Simulation summary

Hg2AuNbF6 [P-31m] / vdW-DF3-opt2 / formation energy per atom -2.16 eV atom⁻¹
Li7Ba3Au2 [P-3m1] / r2SCAN meta-GGA / formation energy per atom -0.26 eV atom⁻¹
Tl₂Cu₂Se₃ [I4/mmm, No. 139] / r2SCAN meta-GGA / formation energy per atom -0.29 eV atom⁻¹
Hf₂TiSb [I4̄2m, No. 121] / r2SCAN meta-GGA / formation energy per atom -0.37 eV atom⁻¹
monoclinic tungsten dioxide [P2₁/c, No. 14] / r²SCAN+U / formation energy per atom -1.98 eV atom⁻¹ [measured: formation enthalpy = -589.5 kJ/mol (298.15 K)]
KInCl₄ [Pnma, No. 62], treated as non-magnetic / r2SCAN meta-GGA / formation energy per atom -1.68 eV atom⁻¹
Y2Au [Pnma] / r2SCAN meta-GGA / formation energy per atom -0.71 eV atom⁻¹
Rb2(N3)Br [P4/mbm] / r²SCAN+rVV10 / formation energy per atom -0.83 eV atom⁻¹